InGa3N2As2 (Pm), neutral Ga vacancy (site 1 of 3), 32-atom cell, from the pure elements
functional: r²SCAN+SOC
remark: doubtful: it includes the strain energy of another functional's geometry
defect formation enthalpy ΔHf: 2.06 eV

monoclinic ZnCd3Mg2Se6 (Cm), neutral Va_Mg center (site 2 of 2), 36-site supercell, all Δμ = 0 relative to the elemental phases
functional: SCAN+rVV10
remark: doubtful: it includes the strain energy of another functional's geometry
defect formation enthalpy ΔHf: 5.34 eV

trigonal Zn8S4Se3Te (P3m1), neutral Va_S center (site 3 of 4), 48-site supercell, all Δμ = 0 relative to the elemental phases
functional: HSE06 hybrid DFT
defect formation enthalpy ΔHf: 3.96 eV

MoAg2Br6, neutral Va_Ag center in a sheet, 36-site supercell, all Δμ = 0 relative to the elemental phases
functional: PET-OMat-S (machine-learned potential)
defect formation enthalpy ΔHf: 0.43 eV

trigonal Al3GaP2As2 (P3m1), neutral Al_P center (next to 4 Al), 32-site supercell, all Δμ = 0 relative to the elemental phases
functional: r2SCAN meta-GGA
remark: doubtful
defect formation enthalpy ΔHf: 4.33 eV

TiHf3S5Se3, neutral Va_Se center (site 3 of 3) in a sheet, 36-site supercell, all Δμ = 0 relative to the elemental phases
functional: DFT-LDA
remark: doubtful: it includes the strain energy of another functional's geometry
defect formation enthalpy ΔHf: 2.60 eV

BaGe3Se4 (Pm), neutral Se vacancy (site 2 of 4), 32-atom cell, from the pure elements
functional: r2SCAN meta-GGA
defect formation enthalpy ΔHf: 2.51 eV

tetragonal Pd5LaCaAs2 (P4/mmm), neutral Va_Ca center, 36-site supercell, all Δμ = 0 relative to the elemental phases
functional: GGA-PBEsol
defect formation enthalpy ΔHf: 3.63 eV

monoclinic Bi2Ag2RbCs3 (Pm), neutral Ar_i center, 32-site supercell, all Δμ = 0 relative to the elemental phases
functional: r2SCAN meta-GGA
defect formation enthalpy ΔHf: 0.79 eV

monoclinic BiAlSr2O6 (P2_1/c), neutral Va_Bi center, 40-site supercell, all Δμ = 0 relative to the elemental phases
functional: N12
remark: doubtful: it includes the strain energy of another functional's geometry
defect formation enthalpy ΔHf: 8.46 eV

Ta2Ru3Co3 (P4mm), neutral Ru vacancy (next to 4 Co, 4 Ru and 4 Ta), 32-atom cell, from the pure elements
functional: r2SCAN meta-GGA
defect formation enthalpy ΔHf: 2.41 eV

orthorhombic SnGe7Se7Te (Pmm2), neutral Se_i center, 32-site supercell, all Δμ = 0 relative to the elemental phases
functional: DFT-LDA
remark: doubtful: it includes the strain energy of another functional's geometry
defect formation enthalpy ΔHf: 1.18 eV